2H-MoS2 (space group P63/mmc), N on S's site next to interstitial H, 2H polytype, at the measured lattice, charge 0, atom: Mo with 1 N at 2.09 Å and 5 S at 2.40 to 2.41 Å, 2.1 Å from the defect; HSE06 ΔSCF on r²SCAN geometries (remark: such values missed their lab check, which had only other elements); Mo 3d core-level binding energy shift from the defect-free crystal: 0.08 eV